Computed values

TiSnSi2O8 [P-4m2] was studied in PBEsol, where its computed lowest direct band-gap energy E_dir equals 3.633 eV.
Within r²SCAN, Al3AsSb2 [#44] is found to have a lowest optical phonon frequency at Γ (imaginary shown as negative) of 72.05 cm-1.